Calculations on a vacant oxygen site near the boundary between amorphous SiO₂ and the (010) face of β-phase Ga₂O₃ (site in the amorphous SiO₂ film, 0.4 Å off interface 1, bonds to 2 gallium and 1 silicon) with HISS (remark: one site in one model; not converged with the cell's size; the same calculation in HSE06 missed its lab check) yield an ε(+2/0) − E_VBM(β-Ga₂O₃) of 3.79 eV.